crystal, space group, functional, result
Np2O(PO4)2, Cmce, r²SCAN shifted to the HSE06 gap, refractive index in the long-wavelength limit 1.75; electronic part of the relative permittivity (ε_el) 3.06; n at 589 nm 1.78; long-wavelength birefringence 0.149; Δn(589 nm) 0.170; Abbe number V_d 28
Pd2TaAl, P4/mmm, r²SCAN, D(E_F) 0.55 per eV per atom